Computed values

crystal, system, functional, remark, O 1s XPS binding energy referred to the vacuum level of the surface before adsorption and calibrated to a single measured peak [eV], ΔBE(O 1s) vs. the substrate peak [eV]
amorphous SiO2 with 4.1 Si-CH3 per nm², "surface O atom (bonded to 2 Si, and to Al of the adsorbate; 2.3 Å below the adsorbate-free surface's top heavy atom) beside intact adsorbed AlMe2(OiPr), coverage 0.69 per nm²", HSE06 ΔSCF on r²SCAN+rVV10 geometries, "its lab check passed, but had no case like this; one small patch, and a learned potential made the glass", 537.24, -0.04